Si(111)-H surface, reaction GaCH3(g) + H* → GaH(CH3)* (insertion in a surface bond) at a surface Si atom, 1.15 nm² surface cell by transition-state theory on rev-vdW-DF2//r2SCAN+rVV10 (remark: not checked against measurements) => log₁₀ of the rate of crossing the barrier from the gas, per free site, in s⁻¹, at p = 1 Torr and T = 400 °C -0.9, log₁₀ of the rate of crossing the barrier from the gas, per free site, in s⁻¹, at p = 1 Torr and T = 600 °C -0.2, log₁₀ of the rate of crossing the barrier from the gas, per free site, in s⁻¹, at p = 1 Torr and T = 800 °C 0.3, log₁₀ of the rate of crossing the barrier from the gas, per free site, in s⁻¹, at p = 1 Torr and T = 1000 °C 0.6, log10[k(400 °C)/s⁻¹], starting from the adsorbed state 8.2
a-SiO<sub>2</sub> slab with a surface OH concentration of 4.1 per nm², reaction (O)2Si(SiCl3)Cl* + H2O → (O)2Si(SiCl3)(OH)* + HCl (co-reactant's ligand exchange; following O-H* + Si2Cl6 → O-Si(SiCl3)Cl2* + HCl and then O-H* + O-Si(SiCl3)Cl2* → (O)2Si(SiCl3)Cl* + HCl; the grafted Si is bonded to two O of the surface; SiCl3 = trichlorosilyl), 1.45 nm² supercell by transition-state theory on HSE06-D3(BJ)//r2SCAN+rVV10 with a CCSD(T) cluster correction (remark: r2SCAN+rVV10 missed its lab check on barriers; a higher saddle may lie on the way; one patch of a glass that a learned potential made) => base-10 logarithm of the forward reaction rate (s⁻¹ per vacant site) for the gaseous reactant at 1 Torr and 100 °C -4.7, base-10 logarithm of the forward reaction rate (s⁻¹ per vacant site) for the gaseous reactant at 1 Torr and 200 °C -3.4, base-10 logarithm of the forward reaction rate (s⁻¹ per vacant site) for the gaseous reactant at 1 Torr and 300 °C -2.6, base-10 logarithm of the forward reaction rate (s⁻¹ per vacant site) for the gaseous reactant at 1 Torr and 400 °C -2.0, base-10 log of the elementary-step rate constant, in s⁻¹, from the adsorbed initial state at 100 °C -0.3, base-10 log of the elementary-step rate constant, in s⁻¹, from the adsorbed initial state at 200 °C 2.1
germanium (100)-(2×1) surface, dimer dangling bonds each saturated by one H, reaction Ge-H* + WF6 → Ge-F* + WHF5 (ligand's swap with surface hydrogen), 1.28 nm² surface cell by transition-state theory on RPBE//r2SCAN+rVV10 (remark: not checked against measurements; a higher saddle may lie on the way) => log₁₀ of the rate of crossing the barrier from the gas, per free site, in s⁻¹, at p = 1 Torr and T = 100 °C -19.6, log₁₀ of the rate of crossing the barrier from the gas, per free site, in s⁻¹, at p = 1 Torr and T = 200 °C -15.2, log₁₀ of the rate of crossing the barrier from the gas, per free site, in s⁻¹, at p = 1 Torr and T = 300 °C -12.3, log₁₀ of the rate of crossing the barrier from the gas, per free site, in s⁻¹, at p = 1 Torr and T = 400 °C -10.2
β-Si<sub>3</sub>N<sub>4</sub>(0001) functionalized with 6.0 NH<sub>2</sub> and 6.0 NH per square nanometer, reaction N-Si(SiCl3)Cl2* + NH2 → N-Si(SiCl3)Cl(NH2)* + Cl (ligand's substitution by a radical; following N-H* + Si2Cl6 → N-Si(SiCl3)Cl2* + HCl; the grafted Si is bonded to one NH of the surface; SiCl3 = trichlorosilyl), 1.50 nm² supercell by transition-state theory on HSE06-D3(BJ)//r2SCAN+rVV10 with a ωB97M-V cluster correction (remark: not checked against measurements; a barrierless path may exist) => base-10 logarithm of the forward reaction rate (s⁻¹ per vacant site) for the gaseous reactant at 1 Torr and 100 °C -2.6, base-10 logarithm of the forward reaction rate (s⁻¹ per vacant site) for the gaseous reactant at 1 Torr and 200 °C -1.6, base-10 logarithm of the forward reaction rate (s⁻¹ per vacant site) for the gaseous reactant at 1 Torr and 300 °C -1.0, base-10 logarithm of the forward reaction rate (s⁻¹ per vacant site) for the gaseous reactant at 1 Torr and 400 °C -0.5, lg k (k in s⁻¹) from the initial state at 100 °C 4.9, lg k (k in s⁻¹) from the initial state at 200 °C 6.3
clean α-Al<sub>2</sub>O<sub>3</sub>(0001) surface, etch step PF3(g) → F (on 1 Al) + PF2 (on 1 Al and 1 O), with the surface's Al-O parted (PF3 breaking its P-F bond), 1.37 nm² surface cell by transition-state theory on r2SCAN+rVV10 (remark: not checked against measurements) => base-10 logarithm of the reaction rate in s⁻¹ per unoccupied site, starting from the gaseous reactant at 1 Torr and 600 °C 3.5, log base 10 of the per-second reaction rate constant of the adsorbed species at 25 °C 7.0, log base 10 of the per-second reaction rate constant of the adsorbed species at 250 °C 9.0, log base 10 of the per-second reaction rate constant of the adsorbed species at 600 °C 10.1
diamond(100)(2×1) with a single H on every dimer atom, etch step (*C)2(*CH)CH + HF(g) → (*C)2(*CH)CF + H2(g) (HF replacing H), 1.01 nm² surface cell by transition-state theory on HSE06-D3(BJ)//r2SCAN+rVV10 with a CCSD(T) cluster correction (remark: r2SCAN+rVV10 missed its lab check on barriers) => base-10 logarithm of the reaction rate in s⁻¹ per unoccupied site, starting from the gaseous reactant at 1 Torr and 25 °C -67.6, base-10 logarithm of the reaction rate in s⁻¹ per unoccupied site, starting from the gaseous reactant at 1 Torr and 250 °C -36.9, base-10 logarithm of the reaction rate in s⁻¹ per unoccupied site, starting from the gaseous reactant at 1 Torr and 600 °C -20.4, log base 10 of the per-second reaction rate constant of the adsorbed species at 25 °C -61.1
AlN(10-10), with one NH2 on each top Al and one H on each top N, reaction N-AlMeCl* + NH2 → N-AlCl(NH2)* + Me (ligand's substitution by a radical; following N-H* + AlMe2Cl → N-AlMeCl* + CH4; the grafted Al is bonded to one N and one NH2 of the surface), 0.93 nm² cell by transition-state theory on r2SCAN+rVV10 (remark: not checked against measurements) => base-10 logarithm of the forward reaction rate (s⁻¹ per vacant site) for the gaseous reactant at 1 Torr and 100 °C -7.8, base-10 logarithm of the forward reaction rate (s⁻¹ per vacant site) for the gaseous reactant at 1 Torr and 200 °C -5.6, base-10 logarithm of the forward reaction rate (s⁻¹ per vacant site) for the gaseous reactant at 1 Torr and 300 °C -4.2, base-10 logarithm of the forward reaction rate (s⁻¹ per vacant site) for the gaseous reactant at 1 Torr and 400 °C -3.1, base-10 log of the elementary-step rate constant, in s⁻¹, from the adsorbed initial state at 100 °C -2.2, base-10 log of the elementary-step rate constant, in s⁻¹, from the adsorbed initial state at 200 °C 0.4
clean InAs(110) surface, etch step CH3Cl(g) → CH3 (on 1 As) + Cl (on 1 In) (CH3Cl breaking its C-Cl bond), 1.57 nm² surface cell by transition-state theory on r2SCAN+rVV10 (remark: not checked against measurements) => base-10 logarithm of the reaction rate in s⁻¹ per unoccupied site, starting from the gaseous reactant at 1 Torr and 25 °C 1.5, base-10 logarithm of the reaction rate in s⁻¹ per unoccupied site, starting from the gaseous reactant at 1 Torr and 250 °C 1.8, base-10 logarithm of the reaction rate in s⁻¹ per unoccupied site, starting from the gaseous reactant at 1 Torr and 600 °C 2.1, log base 10 of the per-second reaction rate constant of the adsorbed species at 25 °C 3.0, log base 10 of the per-second reaction rate constant of the adsorbed species at 250 °C 6.7, log base 10 of the per-second reaction rate constant of the adsorbed species at 600 °C 8.7
F-covered monoclinic HfO<sub>2</sub>(-111), 18.3 F atoms/nm², ligand transfer F* + Htfac → tfac* + HF (tfac = trifluoroacetylacetonate), which hands tfac to a top Hf atom (originally bonded to 5 F and 3 O), 1.31 nm² surface cell by transition-state theory on r2SCAN+rVV10 (remark: this method missed its lab check on barriers; the barrier may be largely the molecule's release from another site; the starting site has a lower form; the surface is metastable, as it has a lower form) => log10 of the rate per vacant site in s⁻¹ for barrier crossing from the gas phase, 1 Torr and 150 °C -7.2, log10 of the rate per vacant site in s⁻¹ for barrier crossing from the gas phase, 1 Torr and 250 °C -5.9, log10 of the rate per vacant site in s⁻¹ for barrier crossing from the gas phase, 1 Torr and 350 °C -5.0, log10 of the kinetic constant in s⁻¹ for the adsorbed molecule passing over the barrier at 150 °C -6.2, log10 of the kinetic constant in s⁻¹ for the adsorbed molecule passing over the barrier at 250 °C -2.6, log10 of the kinetic constant in s⁻¹ for the adsorbed molecule passing over the barrier at 350 °C -0.1